Calculated properties

At the HSE06 level, neutral interstitial O in InAl5N5P (P3m1) (48-atom cell, from the pure elements) (remark: doubtful: it includes the strain energy of another functional's geometry) shows a formation energy of -2.09 eV.
According to PET-OMAD-S+D3(BJ) (machine-learned potential), CsPb2Cl5 (Immm) has an enthalpy of formation of -1.50 eV/atom.